Simulation summary

second intermediate in the aqueous cleavage of the Ge-Ge bond of Ge(OH)F2-GeH3 (a cluster model of germanium) by F⁻, 3 further explicit waters, etchant at 1 mol/L, associative path; at this point: with the bond broken and a new group on the center by ωB97M-V/SMD//B3LYP-D4 => intrinsic atomic orbital charge on the central Ge 1.88 e, intrinsic atomic orbital charge on the leaving Ge -0.33 e